crystal & symmetry & system & method & remark & activation barrier for capture of an electron at charge -1, Marcus model [eV] \\
\hline
HfO2 & Pca21 & Ta on Hf's site, net spin 2 μB at charge -1 and 1 μB at charge -2 & DD-r2SCAN & one charge is never the lowest (negative U); from an extrapolated curve; such barriers missed their lab check, and real ones can be far lower & 0.09 \\